gaseous SiF2Cl (name: chlorodifluorosilyl radical) was studied in r2SCAN-D4//ωB97X-D3(BJ), where its adiabatic ionization energy equals 8.69 eV.
gaseous B(CF3) (name: (trifluoromethyl)boron) was studied in r2SCAN-D4//ωB97X-D3(BJ), where its adiabatic ionization energy equals 9.71 eV.
Within r2SCAN-D4//ωB97X-D3(BJ), gaseous BMe(PH3) (name: methyl(phosphine)boron) (remark: not checked against measurements; a ground state's spin is unsure; a structure keeps a stray imaginary mode) is found to have an adiabatic ionization energy (the cation is rearranged) of 5.99 eV.
gaseous SbHI (name: hydridoiodoantimony) was studied in ωB97M-V//ωB97X-D3(BJ) (remark: not checked against measurements), where its adiabatic ionization energy equals 8.16 eV.
gaseous ReO3Me (name: methyltrioxorhenium) was studied in B2GP-PLYP-D3(BJ)//ωB97X-D3(BJ) (remark: not checked against measurements), where its adiabatic ionization energy (the cation is rearranged) equals 10.38 eV, its vertical electron affinity equals 0.64 eV, its adiabatic electron affinity equals 1.13 eV and its anion vertical detachment energy equals 1.39 eV.
Within CCSD(T)//ωB97X-D3(BJ), gaseous RhClBr2 (name: dibromochlororhodium) (remark: not checked against measurements; a ground state's spin is unsure; the ion may have a lower form) is found to have an adiabatic ionization energy of 9.56 eV.
Within r2SCAN-D4//ωB97X-D3(BJ), gaseous S2F2 (name: disulfur difluoride) is found to have an adiabatic ionization energy of 10.13 eV.
gaseous CuBr (name: copper monobromide) was studied in r2SCAN-D4//ωB97X-D3(BJ) (remark: not checked against measurements; includes a large, rough spin-orbit shift), where its adiabatic ionization energy equals 9.39 eV.
Within CCSD(T)//ωB97X-D3(BJ), gaseous PbOF (name: fluorooxolead) (remark: not checked against measurements; a ground state's spin is unsure) is found to have an adiabatic ionization energy of 9.80 eV.
gaseous O3 (name: ozone) was studied in CCSD(T)//ωB97X-D3(BJ) (remark: not checked against measurements; DFT may falsely share the charge between the ion's pieces), where its adiabatic ionization energy (the cation is much stretched) equals 12.37 eV.
Within ωB97M-V//ωB97X-D3(BJ), gaseous CH2CHCF2 (remark: not checked against measurements) is found to have an adiabatic ionization energy of 7.64 eV.
Within r2SCAN-D4//ωB97X-D3(BJ), gaseous B(CF3)Cl2 (name: dichloro(trifluoromethyl)borane) is found to have an adiabatic ionization energy of 10.82 eV.